First-principles data

crystal; symmetry; case; theory; remark; result
amorphous Ga-Zn oxide (Ga:Zn = 1:1); -; "O atom (bonded to 2 Ga and 1 Zn; 3.24 Å from the defect) at interstitial H (charge +1; as a hydroxyl; nearest metals Ga at 2.4 Å, Ga at 2.5 Å, Ga at 2.6 Å, Zn at 2.9 Å and Zn at 3.1 Å)"; HSE06 on r²SCAN geometries; "such values missed their lab check; a learned potential made the glass; includes a lasting rearrangement of the glass"; quadrupole coupling C_Q of ¹⁷O 5.60 MHz
Ba5Hf4O13; I4/mmm; -; DFT (PBEsol); its symmetry isn't settled; static dielectric constant (at 0 K) 38.2
MgZnO2 (Pmc21) with Si on 3.12% of the Zn sites (6.6×10²⁰ cm⁻³); -; ordered alloy, periodic array of neutral dopants, at the undoped r2SCAN lattice; DFT (r2SCAN); not checked against measurements; change from spin-orbit coupling in the Fermi level's depth in the band (undoped host with as many electrons in rigid bands) 0.000 eV
dissociation of adsorbed N2H4 into adsorbed NH2NH and H on Ru(10-15) at an EtCp precoverage of 1.8 nm⁻²; -; A = 1.69 nm²; RPBE//rev-vdW-DF2; any barrier to entering the layer is left out; energy of the transition state relative to the gas-phase reactant 0.34 eV
unpassivated (110) face of rutile-structured TiO2; -; ordered monolayer of the phosphonic acid C6H6F9O3P (R-PO(OH)2 → RPO3H* + H*, R = 1H,1H,2H,2H-perfluorohexyl, H* on a surface anion), Γ = 2.61 molecules nm⁻², 1/cell; rev-vdW-DF2; "this kind of calculation missed its lab check; sensitive to the slab's thickness"; monolayer thickness (from the uncoated surface's top atom to the molecules', not counting H) 7.1 Å
non-crystalline In-Zn oxide of metal composition In:Zn = 2:1; -; "In atom (with a share of the trapped electrons; neighbours O at 2.13, 2.17 and 2.25 Å; nearest metal Zn at 2.65 Å; 4.25 Å from the defect) at interstitial H (charge -1; as a hydroxyl; nearest metals Zn at 2.4 Å, Zn at 2.5 Å, Zn at 2.5 Å, Zn at 2.6 Å and In at 3.0 Å)"; HSE06 ΔSCF on r²SCAN geometries; "not checked against measurements; a learned potential made the glass; it may ionize in a larger cell; metals trap two of the electrons, and in HSE06 such forms are almost never as stable as charge +1; without the cell's charged background, about 0.2 eV higher per unit of positive charge"; core-level In 3d binding-energy shift (relative to its element's mean in the defect-free film) -0.71 eV
reaction AlH(Cp)* → Al(Cp)* + H* on Al-terminated Ni2Al3(10-11); -; -; rev-vdW-DF2; -; "Al-H distance in the transition state (breaking bond) 2.69 Å; magnitude of the transition state's imaginary frequency (rigid slab) 43 cm-1; net Bader charge on the adsorbate in the transition state -0.74 e; zero-point correction to the forward barrier 0.04 eV"
non-crystalline Ga-Zn oxide of metal composition Ga:Zn = 1:2; -; "O atom (bonded to 1 Ga and 2 Zn; 3.36 Å from the defect) at an O vacancy with one H 3.9 Å away (charge -1; as H on metal; the missing O was bonded to 4 Zn; the metals nearest to the vacant site are Zn at 1.6 Å, Zn at 1.8 Å, Zn at 1.9 Å, Zn at 2.1 Å and Zn at 2.9 Å)"; DFT (r2SCAN); "not checked against measurements; a learned potential made the glass; it may ionize in a larger cell; metals trap two of the electrons, and in HSE06 such forms are almost never as stable as charge +1; without the cell's charged background, about 0.2 eV higher per unit of positive charge; with the core hole its sign may differ"; "initial-state O 1s binding-energy shift (relative to its element's mean in the defect-free film) -0.29 eV; initial-state O 1s binding-energy shift (relative to the same atom without the defect) 0.20 eV"
Ge; -; cobalt interstitial, charge state +1, 2 unpaired electrons, free-carrier scattering neglected; HSE06 (partly with r²SCAN force constants) + T-matrix and Boltzmann transport; "the same calculation in r2SCAN missed its lab check on dopants that give free carriers; leaves out scattering by the defect's spin or reorientation"; "lattice thermal conductivity at 300 K (1e17 defects/cm³) 66.5 W/(m K); lattice thermal conductivity at 300 K (1e18 defects/cm³) 66.3 W/(m K); lattice thermal conductivity at 300 K (1e19 defects/cm³) 64.5 W/(m K); lattice thermal conductivity at 300 K (1e20 defects/cm³) 53.7 W/(m K); lattice thermal conductivity at 300 K (1e21 defects/cm³) 29.6 W/(m K)"
the aqueous oxidation of the Ge-H bond of GeH(SiH3)2-H (a cluster model of SiGe) by H2O2 with HF; -; 3 further explicit waters, etchant at 1 mol/L, its parts already together, one-step oxidation; ωB97M-V/SMD//B3LYP-D4; "this method missed its lab check; the change with temperature is unreliable; B3LYP-D4 and ωB97M-V disagree, so the saddle may be misplaced; probably too high, as this functional overestimates saddles with a long O-O bond; ωB97M-V's barriers for Ge and SiGe are far above those from measured etch rates"; "Gibbs energy barrier at 80 °C (largest rise from the reactants or any minimum reached first) 157.5 kJ/mol; log10 of the Eyring rate per bond in s⁻¹ (80 °C, 1 mol/L of preassociated etchant) -10.4"
wurtzite GaN; P63mc; F on N's site next to S on N's site, net spin 1 μB at charge +2 and 0 μB at charge +1; DD-r²SCAN; "one charge is never the lowest (negative U); the pair isn't bound at some charges; such values missed their lab check"; "vertical emission energy if radiative (electron capture at charge +2) 0.74 eV; vertical photoionization energy (electron release from charge +1) 2.93 eV; vertical emission energy if radiative (hole capture at charge +1) 0.76 eV; vertical photoionization energy (hole release from charge +2) 2.95 eV"
Ga at the Σ13 symmetric tilt grain boundary of bcc Mo with boundary plane (510) and tilt axis [001]; -; 0.76 nm² per solute atom; RPBE; only its sign in r2SCAN was checked against measurements; Rice-Wang change in the work of separation per solute atom (negative if embrittling) (solute at its most stable site on either fracture surface) -1.17 eV
HfZrO4; Pc; La on Hf's site next to a vacancy of O, polar orthorhombic phase, Hf and Zr in alternate (001) planes, charge -2, spin 1/2, on the O site with 2 Hf and 1 Zr at a mean 2.11 Å, about C1 symmetry, nucleus: Zr with 7 O at 2.04 to 2.33 Å, 6.19 Å from the atom with the most spin; hybrid DFT (HSE06); "hardly checked against measurements for such a metal; much of the isotropic part may be the PAW potential's error; the isotropic part is numerically unsure by about 3 MHz; the orbital term is left out, and may be large; the isotropic part lacks core polarization"; isotropic ⁹¹Zr hyperfine coupling a 7.14 MHz
amorphous In-Ga-Zn oxide (In:Ga:Zn = 5:1:3); -; "In atom (neighbours O at 2.18, 2.18, 2.19, 2.21, 2.28 and 2.36 Å; nearest metal In at 3.17 Å), defect-free, quenched sample 6"; HSE06 ΔSCF on r²SCAN geometries; "not checked against measurements; a learned potential made the glass"; core-level In 3d binding-energy shift (relative to its element's mean in the defect-free film) 0.08 eV
hydrogen loss from adsorbed N(CH3)2 (N(CH3)2* → CH3NCH2* + H*) on the Ni/Si-terminated NiSi(010) slab with bulk axes b < a < c; -; -; rev-vdW-DF2; not checked against measurements; reaction energy (each species adsorbed separately) -0.46 eV
α-cristobalite SiO2(101) with 4.9 single silanols per nm²; -; "N atom (in a molecule with no bond to the surface; bonded to H, N and C; accepting an H bond from O) of intact adsorbed tBuNHNH2, coverage 0.61 per nm²"; r²SCAN ΔSCF on r²SCAN+rVV10 geometries; its lab check passed, but had no case like this; core-level N 1s binding energy (from the vacuum level of the adsorbate-free surface, calibrated to one measured line) 406.06 eV
AlN; -; arsenic incorporated on the nitrogen sublattice, N↑ − N↓ equivalent to 1 μB at q = +3 and 2 μB at q = +2; DD-r²SCAN; "the spin is unsure; such values missed their lab check"; "vertical emission energy if radiative (electron capture at charge +3) 3.10 eV; vertical photoionization energy (hole release from charge +3) 3.55 eV"
m-HfO2; -; fluorine incorporated on the oxygen sublattice complexed with titanium incorporated on the hafnium sublattice, charge +1, on the O site with 3 Hf at 2.04 to 2.14 Å, atom: F with 1 Ti at 2.14 Å, 2 Hf at 2.18 to 2.27 Å and 6 O at 2.48 to 2.76 Å, part of the defect; HSE06 ΔSCF on r²SCAN geometries; such values missed their lab check, which had only other elements; core-level F 1s binding-energy shift (relative to F on O's site at charge +1) -0.47 eV
gaseous MoCl3(NEt2); -; name: trichloro(diethylamido)molybdenum; G0W0@ωB97X-D3(BJ)//ωB97X-D3(BJ); not checked against measurements; "binding energy of occupied level 25 (counted from the highest, with levels of like energy grouped) 24.4 eV; binding energy of occupied level 26 (counted from the highest, with levels of like energy grouped) 24.7 eV; binding energy of occupied level 27 (counted from the highest, with levels of like energy grouped) 25.0 eV; binding energy of occupied level 28 (counted from the highest, with levels of like energy grouped) 25.2 eV; binding energy of occupied level 29 (counted from the highest, with levels of like energy grouped) 28.5 eV"
substitutional Al at a site 4.6 Å below the W(100) surface; -; -; RPBE on rescaled rev-vdW-DF2 geometries; the same calculation in rev-vdW-DF2 missed its lab check on pure metals; substitution energy (Al taken from solid Al, W returned to solid W) 0.46 eV
gas-phase ligand exchange between MoH2Cl3 and BH3 to form MoH3Cl2 and BH2Cl; -; -; collision-limit rate theory on ωB97M-V//ωB97X-D3(BJ); "not checked against measurements; no saddle was found, and the real rate may be far lower; the pair may lose H2 instead"; "log10 of an upper bound on the reaction probability per collision (100 °C, high-pressure limit) -0.2; log10 of an upper bound on the reaction probability per collision (200 °C, high-pressure limit) -0.2; log10 of an upper bound on the reaction probability per collision (300 °C, high-pressure limit) -0.2; log10 of an upper bound on the reaction probability per collision (400 °C, high-pressure limit) -0.2"
pristine Pd(111); -; "C atom (in CO; bonded to O, and to 3 Pd of the surface) of reacted W(CO)6 (split into C5O5W (on Pd) and CO (on Pd)), adsorbed at a surface density of 0.95 × 10¹⁴ per cm²"; RPBE ΔSCF on r²SCAN+rVV10 geometries; "its lab check passed, but had no case like this; other products may be lower"; core-level C 1s binding energy (from the Fermi level, calibrated to one measured line) 285.50 eV
cell of 16 MgO formula units in the NaCl structure with 4 Zn substituting for Mg; -; one quasi-random cell, stress-free, space group Fmm2, pseudocubic axes a ≤ b ≤ c; DFT (PBEsol); "not checked against measurements; includes local shifts around the defects"; "mean polar displacement of Mg along a 0.000 Å; mean polar displacement of Mg along b 0.000 Å; mean polar displacement of Mg along c 0.000 Å; ionic polarization from formal charges 0.1 μC/cm²"
RhCl(CO)2* → Rh(CO)2* + Cl* on Rh(211) precovered with 7.5 CH3/nm²; -; A = 1.07 nm²; rev-vdW-DF2; "this method missed its lab check on clean surfaces' barriers; the barrier may be too high, as the path starts above the reactants' lowest state; the saddle has no imaginary mode on a rigid slab"; energy of the transition state relative to the gas-phase reactant -1.65 eV